Simulation summary

Within HSE06+D3, TlIn7P8S32 in I-4 is found to have a calculated band gap of 2.80 eV.
Within r2SCAN, the (10-12) face of HfCo2 in P6_3/mmc, #194 is found to have a work function of 3.78 eV.
Na2Mg2Zr8Cd3N4 in P3m1 was studied in r2SCAN, where its density equals 5.49 g/cm³, its cohesive energy equals 4.74 eV/atom and its states at Fermi level equals 0.349 per eV per atom.
Within r²SCAN+rVV10, the (110) face of AcCu3 in Pnma, #62 is found to have a surface energy of 1.10 J/m².
As measured, ZnO (wurtzite, P63mc) has a band gap of 3.2 eV. Within HSE06, ZnO in P42/mnm is found to have a calculated least direct gap of 2.53 eV.
Within HSE06+D3, MgGa2Te4 in R-3m, #166 is found to have a calculated band gap of 0.78 eV.
LiBaSb in P6_3/mmc, #194 was studied in r²SCAN+rVV10, where its energy of formation equals -1.15 eV per atom.
TlBi5B10O24 in Pc was studied in HSE06+D3, where its calculated least direct gap equals 3.52 eV, its density equals 6.33 g/cm³ and its energy above competing phases equals 36 meV/atom.